First-principles data

| Crystal | Case | Functional | Remark | Desorption energy of the volatile etch product [eV] |
|---|---|---|---|---|
| α-AlF3(01-12) at its sixfold site | reaction Al(NH2)3* → Al vacancy + Al(NH2)3(g) at a top Al atom (originally bonded to 6 F), 1.92 nm² cell | rev-vdW-DF2//r2SCAN+rVV10 | not checked against measurements | 6.07 |
| chlorinated monoclinic HfO2(-111), with 9.2 Cl per nm² | reaction Hf(CH3COO)* + 3 Cl* → Hf vacancy + HfCl3(CH3COO)(g) at a top Hf atom (originally bonded to 4 O and 3 Cl), 1.31 nm² cell | ωB97M-V//r2SCAN+rVV10 | not checked against measurements; includes the strain of a crowded layer; may include a rearrangement of the surface | 2.66 |
| amorphous ZrF4 | reaction Zr(TMEDA)* + 4 F* → Zr vacancy + ZrF4(TMEDA)(g) (TMEDA = tetramethylethylenediamine) at a top Zr atom (originally bonded to 6 F), 1.39 nm² cell | rev-vdW-DF2//r2SCAN+rVV10 | not checked against measurements; one site of one small amorphous model | 2.77 |
| NiF2 (110) surface | reaction NiI2* → Ni vacancy + NiI2(g) at a top Ni atom (originally bonded to 5 F), simulation cell with a 1.20 nm² cross-section parallel to the surface | r2SCAN+rVV10 | not checked against measurements | 3.54 |
| YF3 (010) surface | reaction Y(Me2amd)3* → Y vacancy + Y(Me2amd)3(g) (Me2amd = N,N'-dimethylacetamidinate) at a top Y atom (originally bonded to 8 F), simulation cell with a 1.66 nm² cross-section parallel to the surface | RPBE//r2SCAN+rVV10 | not checked against measurements; a state may be metastable | -0.95 |
| α-PdCl2(110) | reaction Pd(Me2amd)* + Cl* → Pd vacancy + PdCl(Me2amd)(g) (Me2amd = N,N'-dimethylacetamidinate) at a top Pd atom (originally bonded to 4 Cl), 1.55 nm² cell | RPBE//r2SCAN+rVV10 | not checked against measurements | 1.42 |
| Y2O3(111) (bixbyite, Ia-3, fluorinated surface, 3.1 F/nm²) | reaction Y(HCOO)3* → Y vacancy + Y(HCOO)3(g) at a top Y atom (originally bonded to 3 O and 3 F), simulation cell with a 1.94 nm² cross-section parallel to the surface | rev-vdW-DF2//r2SCAN+rVV10 | not checked against measurements; a state may be metastable | 6.82 |
| ZnF2 (101) surface | reaction ZnCl2* → Zn vacancy + ZnCl2(g) at a top Zn atom (originally bonded to 5 F), simulation cell with a 1.32 nm² cross-section parallel to the surface | r2SCAN+rVV10 | not checked against measurements; a state may be metastable | 3.08 |
| (01-12) GaF3 at the fivefold site | reaction Ga(NH2)* + 2 F* → Ga vacancy + GaF2(NH2)(g) at a top Ga atom (originally bonded to 5 F), simulation cell with a 2.01 nm² cross-section parallel to the surface | rev-vdW-DF2//r2SCAN+rVV10 | not checked against measurements | 4.44 |
| fluorinated monoclinic ZrO2(-111), with 18.0 F per nm² | reaction Zr(tfac)* + 3 F* → Zr vacancy + ZrF3(tfac)(g) (tfac = trifluoroacetylacetonate) at a top Zr atom (originally bonded to 6 F; already out on the surface, 6.4 Å from its lattice site), in a rebuilt form of the surface, 1.33 nm² cell | ωB97M-V//r2SCAN+rVV10 | not checked against measurements; the surface has many rebuilt forms, and lower ones may exist; the surface is metastable, as it has a lower form | 3.50 |
| InF3 (01-12) surface | reaction In(PEt3)2* + 3 F* → In vacancy + InF3(PEt3)2(g) at a top In atom (originally bonded to 6 F), simulation cell with a 1.17 nm² cross-section parallel to the surface | HSE06-D3(BJ)//r2SCAN+rVV10 | not checked against measurements; a state may be metastable; crowded by its periodic images | 3.99 |
| clean (0001)-oriented α-Al2O3 slab | reaction AlCl3(THF)* + 3 H* (on O) → Al vacancy holding 3 H + AlCl3(THF)(g) at a top Al atom (originally bonded to 3 O), simulation cell with a 1.37 nm² cross-section parallel to the surface | RPBE//r2SCAN+rVV10 | not checked against measurements; a state may be metastable | 0.80 |
| SnF4 (001) surface | reaction SnBr2* + 2 F* → Sn vacancy + SnF2Br2(g) at a top Sn atom (originally bonded to 6 F), simulation cell with a 1.65 nm² cross-section parallel to the surface | ωB97M-V//r2SCAN+rVV10 | not checked against measurements; a state may be metastable | 3.00 |
| CuCl2(001) | reaction Cu(CNCH3)* + 2 Cl* → Cu vacancy + CuCl2(CNCH3)(g) at a top Cu atom (originally bonded to 4 Cl), 1.67 nm² cell | HSE06-D3(BJ)//r2SCAN+rVV10 | not checked against measurements; a lower magnetic state may exist; a structure isn't fully relaxed; another spin state is close in energy; includes a change of distant moments; its electronic state is in doubt | 2.20 |
| bare CoO(100) surface | reaction CoCl2(NH3)* + 2 H* (on O) → Co vacancy holding 2 H + CoCl2(NH3)(g) at a top Co atom (originally bonded to 5 O), simulation cell with a 1.42 nm² cross-section parallel to the surface | HSE06-D3(BJ)//r2SCAN+rVV10 | not checked against measurements; a structure isn't fully relaxed | 3.03 |
| bare NiO(100) | reaction NiCl2(CO)* + 2 H* (on O) → Ni vacancy holding 2 H + NiCl2(CO)(g) at a top Ni atom (originally bonded to 5 O), 1.38 nm² cell | RPBE//r2SCAN+rVV10 | not checked against measurements; a state may be metastable; another spin state is close in energy | 1.49 |
| sixfold-coordinated site on ScF3(100) | reaction ScBr2* + F* → Sc vacancy + ScFBr2(g) at a top Sc atom (originally bonded to 6 F), simulation cell with a 1.62 nm² cross-section parallel to the surface | HSE06-D3(BJ)//r2SCAN+rVV10 | not checked against measurements; includes a rearrangement of the surface; the vacancy's form may be peculiar to r2SCAN+rVV10 | 5.20 |
| bare Cu2O(111) | reaction CuCl(TMEDA)* + H* (on O) → Cu vacancy holding 1 H + CuCl(TMEDA)(g) (TMEDA = tetramethylethylenediamine) at a top Cu atom (originally bonded to 1 O), 1.24 nm² cell | rev-vdW-DF2//r2SCAN+rVV10 | not checked against measurements; another spin state is close in energy; its electronic state is in doubt | 2.77 |
| NiCl2(10-14) plus one NiCl2 unit | reaction Ni(C2H5)* + Cl* → NiCl(C2H5)(g) at the added Ni atom (originally bonded to 4 Cl), simulation cell with a 1.44 nm² cross-section parallel to the surface | RPBE//r2SCAN+rVV10 | not checked against measurements; another spin state is close in energy | 0.75 |
| clean rutile SnO2(110) surface | reaction Sn(CF3COO)4* + 4 H* (on O) → Sn vacancy holding 4 H + Sn(CF3COO)4(g) at a top Sn atom (originally bonded to 5 O), simulation cell with a 1.29 nm² cross-section parallel to the surface | HSE06-D3(BJ)//r2SCAN+rVV10 | not checked against measurements; a state may be metastable; crowded by its periodic images; sensitive to the slab's thickness | 3.90 |
| HfF4 (100) surface | reaction Hf(dmae)3* + F* → Hf vacancy + HfF(dmae)3(g) (dmae = 2-dimethylaminoethoxide) at a top Hf atom (originally bonded to 6 F), simulation cell with a 1.52 nm² cross-section parallel to the surface | r2SCAN+rVV10 | not checked against measurements; a state may be metastable | 4.49 |
| amorphous HfF4 | reaction Hf(OCH3)3* + F* → Hf vacancy + HfF(OCH3)3(g) at a top Hf atom (originally bonded to 6 F), 1.39 nm² cell | r2SCAN+rVV10 | not checked against measurements; one site of one small amorphous model | 3.91 |
| bare MgO(100) surface | reaction MgCl2(en)* + 2 H* (on O) → Mg vacancy holding 2 H + MgCl2(en)(g) (en = ethylenediamine) at a top Mg atom (originally bonded to 5 O), simulation cell with a 1.41 nm² cross-section parallel to the surface | ωB97M-V//r2SCAN+rVV10 | not checked against measurements; a state may be metastable | 2.69 |
| CuCl (110) surface | reaction Cu(CNCH3)2* + Cl* → Cu vacancy + CuCl(CNCH3)2(g) at a top Cu atom (originally bonded to 3 Cl), simulation cell with a 1.60 nm² cross-section parallel to the surface | RPBE//r2SCAN+rVV10 | not checked against measurements; the whole slab distorted, so it may not be the real surface | 0.27 |
| LiF(100) | reaction Li(CF3COO)* → Li vacancy + Li(CF3COO)(g) at a top Li atom (originally bonded to 5 F), 1.18 nm² cell | RPBE//r2SCAN+rVV10 | not checked against measurements | 1.96 |
| CdF2 (111) surface | reaction Cd(NMe2)2* → Cd vacancy + Cd(NMe2)2(g) at a top Cd atom (originally bonded to 7 F), simulation cell with a 1.50 nm² cross-section parallel to the surface | HSE06-D3(BJ)//r2SCAN+rVV10 | not checked against measurements; a state may be metastable | 3.51 |
| LaCl3(10-10) | reaction La(acnac)* + 2 Cl* → La vacancy + LaCl2(acnac)(g) (acnac = 4-iminopent-2-en-2-olate) at a top La atom (originally bonded to 8 Cl), 1.96 nm² cell | r2SCAN+rVV10 | not checked against measurements | 4.67 |
| bare anatase TiO2(101) surface | reaction Ti(CH3COO)4* + 4 H* (on O) → Ti vacancy holding 4 H + Ti(CH3COO)4(g) at a top Ti atom (originally bonded to 5 O), simulation cell with a 1.55 nm² cross-section parallel to the surface | RPBE//r2SCAN+rVV10 | not checked against measurements; a state may be metastable; the last uptake includes an O atom's return to its site | 0.50 |
| amorphous HfOF2 | reaction Hf(TMEDA)* + 4 F* → Hf vacancy + HfF4(TMEDA)(g) (TMEDA = tetramethylethylenediamine) at a top Hf atom (originally bonded to 6 F), 1.39 nm² cell | ωB97M-V//r2SCAN+rVV10 | not checked against measurements; one site of one small amorphous model | 3.13 |